{"formula": "CoPdFe₆Pt₂Ni₆", "sg": "Cm, No. 8", "xc": "PET-OMat-S (machine-learned potential)", "volume [Å³/atom]": 11.5}
{"formula": "CdCu₃S₃Se", "sg": "Pmm2, No. 25", "xc": "PBEsol", "volume [Å³/atom]": 19.4}
{"formula": "Ge₃SnSe₂Te₂", "sg": "P4mm, No. 99", "xc": "PBEsol", "volume [Å³/atom]": 25.3}
{"formula": "Mg₂Hg₄SSe₅", "sg": "P3m1, No. 156", "case": "(0001) plane strained biaxially by -2%", "xc": "r2SCAN", "volume [Å³/atom]": 27.3}